Calculations on TiP-type ZrP with DFT (r2SCAN) yield a shear modulus of 86.0 GPa, an elastic modulus (E) of 215 GPa, a Poisson's ratio of 0.25, a calculated density of 5.42 g/cm³, a bulk modulus B of 142 GPa and an elastic anisotropy (universal index) of 0.53. When ZrP (P63/mmc) is measured, the density is 5.57 g/cm³ (β, X-ray). Calculations on CsThS2F (space group P21/m) with r²SCAN+rVV10 yield a shear modulus of 9.8 GPa, an elastic modulus (E) of 26.4 GPa, a Poisson's ratio of 0.34, a calculated density of 4.81 g/cm³, a bulk modulus B of 26.0 GPa and an elastic anisotropy (universal index) of 5.2. With DFT (r2SCAN), we obtain for NaBa2TcH6 (space group Fm-3m) a shear modulus of 31.5 GPa, an elastic modulus (E) of 78.8 GPa, a Poisson's ratio of 0.25, a calculated density of 4.90 g/cm³, a bulk modulus B of 52.8 GPa and an elastic anisotropy (universal index) of 0.08. Calculations on YPdAg (space group Cmcm) with DFT (r2SCAN) yield a shear modulus of 28.0 GPa, an elastic modulus (E) of 76.5 GPa, a Poisson's ratio of 0.37, a calculated density of 8.22 g/cm³, a bulk modulus B of 95.1 GPa and an elastic anisotropy (universal index) of 0.91. With DFT (r2SCAN), we obtain for Eu3Rh4Al12 (space group P6_3/mmc) a shear modulus of 77.6 GPa, an elastic modulus (E) of 189 GPa, a Poisson's ratio of 0.22, a calculated density of 6.07 g/cm³, a bulk modulus B of 113 GPa and an elastic anisotropy (universal index) of 0.03. With DFT (r2SCAN), we obtain for Hf2ZrGe (space group Cmcm) a shear modulus of 67.6 GPa, an elastic modulus (E) of 172 GPa, a Poisson's ratio of 0.27, a calculated density of 10.4 g/cm³, a bulk modulus B of 124 GPa and an elastic anisotropy (universal index) of 0.19. Calculations on Ba2Cu2FeF12 (space group P-1) with r²SCAN+U yield a shear modulus of 28.7 GPa, an elastic modulus (E) of 75.0 GPa, a Poisson's ratio of 0.31, a calculated density of 5.04 g/cm³, a bulk modulus B of 64.1 GPa and an elastic anisotropy (universal index) of 0.45. With DFT (r2SCAN), we obtain for LaAu (space group Cmcm) a shear modulus of 17.8 GPa, an elastic modulus (E) of 49.3 GPa, a Poisson's ratio of 0.38, a calculated density of 10.1 g/cm³, a bulk modulus B of 70.2 GPa and an elastic anisotropy (universal index) of 1.9. Calculations on Ca6MgGa5 (space group Cmmm) with DFT (r2SCAN) yield a shear modulus of 22.6 GPa, an elastic modulus (E) of 56.8 GPa, a Poisson's ratio of 0.26, a calculated density of 3.38 g/cm³, a bulk modulus B of 38.6 GPa and an elastic anisotropy (universal index) of 2.3. With DFT (r2SCAN), we obtain for SrAl2TeO6 (space group C2/c) a shear modulus of 47.0 GPa, an elastic modulus (E) of 117 GPa, a Poisson's ratio of 0.24, a calculated density of 4.35 g/cm³, a bulk modulus B of 70.7 GPa and an elastic anisotropy (universal index) of 1.4. With DFT (r2SCAN), we obtain for AuInP2 (space group C2/m) a shear modulus of 37.2 GPa, an elastic modulus (E) of 93.8 GPa, a Poisson's ratio of 0.26, a calculated density of 7.54 g/cm³, a bulk modulus B of 59.2 GPa and an elastic anisotropy (universal index) of 2.0. Calculations on Mg2SbSe (space group R-3m) with DFT (r2SCAN) yield a shear modulus of 16.7 GPa, an elastic modulus (E) of 45.7 GPa, a Poisson's ratio of 0.37, a calculated density of 4.53 g/cm³, a bulk modulus B of 57.1 GPa and an elastic anisotropy (universal index) of 14.